{"formula": "ordered Ga0.5Al0.5N", "sg": "P3m1", "xc": "DFT (PBEsol)", "formation energy [eV per atom]": -1.02}
{"formula": "InBAl2N4", "sg": "Cm", "xc": "PET-OMAD-S (machine-learned potential)", "formation energy [eV per atom]": -0.77}
{"formula": "VSn3S8", "sg": "P2/m", "xc": "PBE+D3(BJ)", "formation energy [eV per atom]": -0.57}
{"formula": "YSc2In2N5", "sg": "P-1", "xc": "DFT (PBE)", "remark": "doubtful: it includes the strain energy of another functional's geometry", "formation energy [eV per atom]": -1.16}
{"formula": "BaNi2GePb", "sg": "I4mm", "xc": "DFT (PBE)", "formation energy [eV per atom]": -0.30}
{"formula": "ScTaB4", "sg": "Pmmm", "xc": "DFT (PBEsol)", "remark": "doubtful: it includes the strain energy of another functional's geometry", "formation energy [eV per atom]": -0.97}
{"formula": "Pd4SiGe", "sg": "P-6m2", "xc": "DFT (r2SCAN)", "formation energy [eV per atom]": -0.43}
{"formula": "ZnTe", "sg": "P63mc", "case": "started as P63mc (form 1)", "xc": "AM05", "formation energy [eV per atom]": -0.28, "measured": "ZnTe (F-43m): formation enthalpy -28.1 kcal/mol (298 K)"}
{"formula": "Ba2In2O5", "sg": "Ima2", "xc": "DFT (PBE)", "formation energy [eV per atom]": -2.04}
{"formula": "InLiO", "sg": "P4222", "xc": "DFT (r2SCAN)", "formation energy [eV per atom]": -1.10}
{"formula": "YSiGeNbO8", "sg": "I-4m2", "xc": "DFT (PBE)", "formation energy [eV per atom]": -2.54}
{"formula": "TaOBr3", "sg": "C2/m", "xc": "r²SCAN+D3(BJ)", "formation energy [eV per atom]": -1.81}
{"formula": "Mg2PBr", "sg": "R3m", "xc": "r²SCAN+D3(BJ)", "formation energy [eV per atom]": -0.94}
{"formula": "Mn3Co3GaPb", "sg": "P4mm", "xc": "optB86b-vdW", "formation energy [eV per atom]": 0.19}
{"formula": "Ca2Y2CAs2", "sg": "P-6m2", "xc": "PET-MAD-S 1.6 (machine-learned potential)", "formation energy [eV per atom]": -0.82}
{"formula": "RuAu4", "sg": "R-3m", "xc": "DFT (PBE)", "formation energy [eV per atom]": 0.20}
{"formula": "Si2GeO6", "sg": "C2", "xc": "MACE-MPA-0 (machine-learned potential)", "formation energy [eV per atom]": -2.57}
{"formula": "CoZn2Sb2O8", "sg": "C2/c", "xc": "PBE+U", "formation energy [eV per atom]": -1.76}
{"formula": "GeGa2Se2Te2", "sg": "I-4m2", "xc": "DFT (PBE)", "formation energy [eV per atom]": -0.15}
{"formula": "NaCrVO5", "sg": "Pmn21", "xc": "PBE+U", "formation energy [eV per atom]": -2.13}
{"formula": "AgInSeS", "sg": "I212121", "xc": "DFT (PBEsol)", "formation energy [eV per atom]": -0.40}
{"formula": "W3Nb", "sg": "Pm-3m", "xc": "DFT (PBEsol)", "formation energy [eV per atom]": 0.50}
{"formula": "NaMnP2O7", "sg": "P-1", "xc": "PBE+U", "formation energy [eV per atom]": -2.54}
{"formula": "AgInS2", "sg": "R-3m", "xc": "DFT (PBEsol)", "formation energy [eV per atom]": -0.39}